r2SCAN on r2SCAN+rVV10 geometries run on dehydrated amorphous SiO2 with strained, exposed Si sites and 1.4 free OH/nm², Si atom (in Cl5Si2; bonded to 2 Cl and Si, and to O of the surface) of reacted Si2Cl6 (split into Cl5Si2 (on O) and Cl (on Si)), surface coverage 0.69 nm⁻² (remark: one small patch, and a learned potential made the glass; the surface is metastable, as it has a lower form; other products may be lower) finished: ground-state Bader charge of Si = 2.28 e, Bader charge on Si in the core-hole state, including the charge of the hole = 1.70 e, number of electrons gained by the adsorbate on core-hole formation from Bader analysis, which overestimates the charge transfer = 0.22
r2SCAN on r2SCAN+rVV10 geometries run on Si(100)-(2×1), with one H on each dimer atom, surface Si atom (bonded to 3 Si; 2.7 Å below the adsorbate-free surface's top heavy atom; one of 2 alike) beside intact adsorbed CH2, coverage 0.85 per nm² (remark: at best metastable, as a reacted form is lower; a bond of the surface opens) finished: ground-state Bader charge of Si = -0.18 e, spin magnetic moment localised on the silicon site in the ground state (GS) = 0.18 μB